Ra2TeH2, thin (101)-oriented layer, approximately 8 Å thick, indexed in the unit cell of the ordered structure by DFT-HSE06 -> calculated band gap 2.27 eV